* β-Ga2O3 in C2/m, vacancy of O next to a vacancy of O, on the O site with 3 Ga neighbours at a mean 1.91 Å and the O site with 4 Ga neighbours at a mean 2.01 Å, net spin 1 μB at charge +3 and 0 μB at charge +2, in a metastable form at charge +2: HSE (remark: one charge is never the lowest (negative U); the pair isn't bound at some charges; such barriers missed their lab check, and real ones can be far lower) ΔE_b for electron capture, q = +3 (classical, from potential energy curves along the configuration coordinate) 0.52 eV, Marcus barrier for electron capture in charge state +3 0.24 eV
* α-quartz SiO2 in P3221, As on Si's site next to a vacancy of O, net spin 1 μB at charge +2 and 0 μB at charge +1, in a metastable form at charge +2: DD-r2SCAN (remark: such barriers missed their lab check, and real ones can be far lower) hole capture barrier E_b (classical, CCD, initial charge state q = +1) 0.11 eV, Marcus barrier for hole capture in charge state +1 0.04 eV
* zinc-blende Si0.5Ge0.5, pair made of the Ge vacancy and the F interstitial, ordered-alloy cell, N↑ − N↓ equivalent to 2 μB with defect charge -1 and 1 μB with defect charge -2: r²SCAN (remark: the spin is unsure; one charge would lose its carrier to a band; such barriers missed their lab check, and real ones can be far lower) ΔE_b for electron capture, q = -1 (classical, from potential energy curves along the configuration coordinate) 0.06 eV
* hafnon (hafnium orthosilicate), Si vacancy, μ_tot(q = +2) = 4 μB, μ_tot(q = +1) = 3 μB, q = +1 in a metastable atomic configuration: DD-r2SCAN (remark: the same atoms are lower as another defect; such barriers missed their lab check, and real ones can be far lower) hole capture barrier E_b (classical, CCD, initial charge state q = +1) 0.00 eV, Marcus barrier for hole capture in charge state +1 0.00 eV
* β-trisilicon tetranitride, As at the N position, 3-fold Si-coordinated N site, mean distance 1.74 Å, total magnetic moment 1 μB for q = -1 and 0 μB for q = -2, metastable configuration for q = -1: HISS (remark: one charge is never the lowest (negative U); such barriers missed their lab check, and real ones can be far lower) ΔE_b for electron capture, q = -1 (classical, from potential energy curves along the configuration coordinate) 0.36 eV, Marcus barrier for electron capture in charge state -1 0.46 eV
* monoclinic HfO2 in P21/c, S on O's site, on the O site with 3 Hf neighbours at a mean 2.08 Å, net spin 0 μB at charge +8 and 1 μB at charge +7: HISS (remark: it has rearranged away from the named sites; the same atoms are lower as another defect; one charge is never the lowest (negative U); an unsure charge correction; the carrier changes its orbital on the way; one vibration describes it poorly; the host also self-traps holes; such barriers missed their lab check, and real ones can be far lower) hole capture barrier E_b (classical, CCD, initial charge state q = +7) 0.24 eV, Marcus barrier for hole capture in charge state +7 0.10 eV
* 4H-carborundum, Cl at the C position, hexagonal C site, spin moment 0 μB in charge state +3 and 1 μB in charge state +2, metastable in charge state +3: HSE (remark: such barriers missed their lab check, and real ones can be far lower) hole capture barrier E_b (classical, CCD, initial charge state q = +2) 0.71 eV, Marcus barrier for hole capture in charge state +2 0.96 eV
* diamond cubic elemental silicon in Fd-3m, cubic, pair made of Au at a substitutional site and the F interstitial, overall spin moment 2 μB when the defect charge is 0, 1 μB when it is -1: HSE (remark: it has rearranged away from the named sites; the spin is unsure; one vibration describes it poorly; such barriers missed their lab check, and real ones can be far lower) ΔE_b for electron capture, q = 0 (classical, from potential energy curves along the configuration coordinate) 0.04 eV, Marcus barrier for electron capture in charge state 0 0.00 eV, Marcus barrier for hole capture in charge state -1 0.61 eV
* HfZrO4 in Pc, Mn on Hf's site, net spin 3 μB at charge 0 and 4 μB at charge -1: HSE (remark: the host also self-traps holes; such barriers missed their lab check, and real ones can be far lower) hole capture barrier E_b (classical, CCD, initial charge state q = -1) 0.08 eV, Marcus barrier for hole capture in charge state -1 0.02 eV
* indium gallium zinc oxide in P2/m, monoclinic, Ir at the Ga position, no cation disorder, net spin moment per supercell 1 μB in charge state +3 and 0 μB in charge state +2: HISS (remark: such barriers missed their lab check, and real ones can be far lower) ΔE_b for electron capture, q = +3 (classical, from potential energy curves along the configuration coordinate) 1.84 eV, Marcus barrier for electron capture in charge state +3 2.09 eV, hole capture barrier E_b (classical, CCD, initial charge state q = +2) 0.10 eV, Marcus barrier for hole capture in charge state +2 0.10 eV
* wurtzite gallium(III) nitride, Ga-on-N antisite, μ_tot(q = +3) = 1 μB, μ_tot(q = +2) = 2 μB, q = +2 in a metastable atomic configuration: r²SCAN (remark: one charge is never the lowest (negative U); a lower electronic state was found; one vibration describes it poorly; the carrier changes its orbital on the way; from an extrapolated curve; such barriers missed their lab check, and real ones can be far lower) ΔE_b for electron capture, q = +3 (classical, from potential energy curves along the configuration coordinate) 0.18 eV
* wurtzite aluminium nitride, Ge at the Al position, overall spin moment 0 μB when the defect charge is +1, 1 μB when it is 0: HSE (remark: one charge is never the lowest (negative U); from an extrapolated curve; such barriers missed their lab check, and real ones can be far lower) ΔE_b for electron capture, q = +1 (classical, from potential energy curves along the configuration coordinate) 0.17 eV, Marcus barrier for electron capture in charge state +1 0.19 eV
* bixbyite In2O3 in Ia-3, Be on In's site, on the In site with 6 O neighbours at a mean 2.19 Å, net spin 1 μB at charge 0 and 0 μB at charge -1: HISS (remark: the same atoms are lower as another defect; such barriers missed their lab check, and real ones can be far lower) ΔE_b for electron capture, q = 0 (classical, from potential energy curves along the configuration coordinate) 0.06 eV, Marcus barrier for electron capture in charge state 0 0.08 eV
* monoclinic ZrO2 in P21/c, interstitial F, net spin 1 μB at charge 0 and 0 μB at charge -1, in a metastable form at charge -1: DD-r2SCAN (remark: the host also self-traps holes; from an extrapolated curve; such barriers missed their lab check, and real ones can be far lower) hole capture barrier E_b (classical, CCD, initial charge state q = -1) 0.06 eV
* α-aluminium oxide in R-3c, rhombohedral, Ca at the Al position, overall spin moment 3 μB when the defect charge is +2, 2 μB when it is +1: HSE (remark: the spin is unsure; the carrier changes its orbital on the way; such barriers missed their lab check, and real ones can be far lower) hole capture barrier E_b (classical, CCD, initial charge state q = +1) 0.21 eV
* zinc-blende GaP in F-43m, Tc on Ga's site, net spin 1 μB at charge +1 and 0 μB at charge 0: DD-r2SCAN (remark: such barriers missed their lab check, and real ones can be far lower) hole capture barrier E_b (classical, CCD, initial charge state q = 0) 0.13 eV, Marcus barrier for hole capture in charge state 0 0.12 eV